| Crystal | System | Functional | Remark | Result |
|---|---|---|---|---|
| vacuum-separated ZrO2 (112) slab containing 8 cation planes and constructed from the tetragonal structure (space group P42/nmc) | indexed with a = 3.6 Å, b = 3.6 Å, c = 5.2 Å, 1 × (O → 2 Cl) per 37 Å² surface cell on each side | r2SCAN+rVV10 | the same calculation in HSE06 missed its lab check; it may have no barrier to the lower form; only metastable; the k-mesh can miss a band edge | ionisation potential from the bulk valence band maximum averaged over the two faces 9.16 eV |
| a free-standing (110) film of 6 cation layers cut from tetragonal (P42/nmc) HfO2 | indexed on a 3.6 × 3.6 × 5.2 Å cell, with 3 H2O taken up on each face per 26 Å² cell | r2SCAN+rVV10 | the same calculation in HSE06 missed its lab check; some molecules are loosely bound and turn easily; sensitive to the arrangement of H; the k-mesh can miss a band edge | ionisation potential from the bulk valence band maximum averaged over the two faces 6.06 eV |
| freestanding Hf0.5Zr0.5O2 membrane with (010) faces and 6 cation layers, derived from the centrosymmetric Pbcn polymorph | orientation given in the axes of a 4.9 × 5.7 × 5.2 Å cell, Hf planes alternating with Zr planes, 2 H2O per surface, in-plane cell area 26 Å² | HSE06 on r2SCAN+rVV10 geometries | this method missed its lab check; it may have no barrier to the lower form; sensitive to the arrangement of H; only metastable; the k-mesh can miss a band edge | depth of the bulk valence band maximum below the higher of the two surface vacuum levels 7.62 eV; bulk-based ionization potential (IP) of the surface with lower E_vac 7.04 eV |